First-principles data

At the DFT (r2SCAN) level, CaLiN [Pnma] (temp. 600 K) shows a lattice contribution to the thermal conductivity along a within one grain of size 100 nm of 3.3 W/(m·K), a b-axis lattice thermal conductivity of a single 100 nm grain of 5.1 W/(m·K) and a phonon thermal conductivity in the c direction inside one 100 nm grain of 2.9 W/(m·K).
According to DFT (r2SCAN), ordered AgGa₀.₅Al₀.₅O₂ [P3̄m1] (temp. 600 K) has a lattice contribution to the thermal conductivity along a within one grain of size 100 nm of 10 W/(m·K), a b-axis lattice thermal conductivity of a single 100 nm grain of 10 W/(m·K) and a phonon thermal conductivity in the c direction inside one 100 nm grain of 7.3 W/(m·K).
According to DFT (r2SCAN), MgCa₂P₂ [Cmc2₁] (temp. 300 K) has a lattice contribution to the thermal conductivity along a within one grain of size 100 nm of 3.5 W/(m·K), a b-axis lattice thermal conductivity of a single 100 nm grain of 1.9 W/(m·K) and a phonon thermal conductivity in the c direction inside one 100 nm grain of 2.7 W/(m·K).
According to DFT (r2SCAN), MgPd2PtO6 [Cmmm] (at 300 K) has a lattice contribution to the thermal conductivity along a within one grain of size 100 nm of 11 W/(m·K), a b-axis lattice thermal conductivity of a single 100 nm grain of 10 W/(m·K) and a phonon thermal conductivity in the c direction inside one 100 nm grain of 15 W/(m·K).
At the DFT (r2SCAN) level, GaMnSm₃S₇ [P6₃] (temp. 300 K) shows a lattice contribution to the thermal conductivity along a within one grain of size 100 nm of 1.0 W/(m·K), a b-axis lattice thermal conductivity of a single 100 nm grain of 1.0 W/(m·K) and a phonon thermal conductivity in the c direction inside one 100 nm grain of 1.7 W/(m·K).
According to r2SCAN+U, GaFeNiO₄ [Imma] (temp. 300 K) has a lattice contribution to the thermal conductivity along a within one grain of size 100 nm of 11 W/(m·K), a b-axis lattice thermal conductivity of a single 100 nm grain of 12 W/(m·K) and a phonon thermal conductivity in the c direction inside one 100 nm grain of 11 W/(m·K).
At the DFT (r2SCAN) level, Pd₃Ta₂S₈ [Pbam] (temp. 600 K) shows a lattice contribution to the thermal conductivity along a within one grain of size 100 nm of 1.0 W/(m·K), a b-axis lattice thermal conductivity of a single 100 nm grain of 0.88 W/(m·K) and a phonon thermal conductivity in the c direction inside one 100 nm grain of 12 W/(m·K).
At the r2SCAN+U level, AlGaMnO₄ [Cmcm] (temp. 300 K) shows a lattice contribution to the thermal conductivity along a within one grain of size 100 nm of 7.1 W/(m·K), a b-axis lattice thermal conductivity of a single 100 nm grain of 6.0 W/(m·K) and a phonon thermal conductivity in the c direction inside one 100 nm grain of 14 W/(m·K).
At the DFT (r2SCAN) level, ZrSm₂S₅ [Pnma] (temp. 300 K) shows a lattice contribution to the thermal conductivity along a within one grain of size 100 nm of 1.5 W/(m·K), a b-axis lattice thermal conductivity of a single 100 nm grain of 2.4 W/(m·K) and a phonon thermal conductivity in the c direction inside one 100 nm grain of 2.0 W/(m·K).
According to r2SCAN+rVV10, SnCdTl₂Te₄ [I4̄2m] (temp. 300 K) has a lattice contribution to the thermal conductivity along a within one grain of size 100 nm of 0.22 W/(m·K), a b-axis lattice thermal conductivity of a single 100 nm grain of 0.22 W/(m·K) and a phonon thermal conductivity in the c direction inside one 100 nm grain of 0.55 W/(m·K).
According to DFT (r2SCAN), RuBiCaO₆ [P3̄1c] (temp. 300 K) has a lattice contribution to the thermal conductivity along a within one grain of size 100 nm of 4.2 W/(m·K), a b-axis lattice thermal conductivity of a single 100 nm grain of 4.2 W/(m·K) and a phonon thermal conductivity in the c direction inside one 100 nm grain of 2.0 W/(m·K).
At the DFT (r2SCAN) level, ordered Ba₀.₅Sr₀.₅ZnOTe [P3m1] (temp. 300 K) shows a lattice contribution to the thermal conductivity along a within one grain of size 100 nm of 3.5 W/(m·K), a b-axis lattice thermal conductivity of a single 100 nm grain of 3.5 W/(m·K) and a phonon thermal conductivity in the c direction inside one 100 nm grain of 1.1 W/(m·K).
At the r2SCAN+rVV10 level, Mo2TeSeS2 [P3m1] (at 600 K) (remark: metallic, and in good metals electrons carry most of the heat; the lattice part leaves out scattering by electrons, so may be too high) shows a lattice contribution to the thermal conductivity along a within one grain of size 100 nm of 16 W/(m·K), a b-axis lattice thermal conductivity of a single 100 nm grain of 16 W/(m·K) and a phonon thermal conductivity in the c direction inside one 100 nm grain of 0.19 W/(m·K).
According to r2SCAN+rVV10, In₂Ba₃As₄ [C2/c] (temp. 300 K) has a lattice contribution to the thermal conductivity along a within one grain of size 100 nm of 0.84 W/(m·K), a b-axis lattice thermal conductivity of a single 100 nm grain of 0.90 W/(m·K) and a phonon thermal conductivity in the c direction inside one 100 nm grain of 0.71 W/(m·K).
According to DFT (r2SCAN), InYBaO₄ [P2₁/c] (temp. 300 K) has a lattice contribution to the thermal conductivity along a within one grain of size 100 nm of 2.3 W/(m·K), a b-axis lattice thermal conductivity of a single 100 nm grain of 2.2 W/(m·K) and a phonon thermal conductivity in the c direction inside one 100 nm grain of 2.4 W/(m·K).
At the r2SCAN+U level, SrMnO₄B [Pnma] (temp. 600 K) shows a lattice contribution to the thermal conductivity along a within one grain of size 100 nm of 1.4 W/(m·K), a b-axis lattice thermal conductivity of a single 100 nm grain of 2.0 W/(m·K) and a phonon thermal conductivity in the c direction inside one 100 nm grain of 1.6 W/(m·K).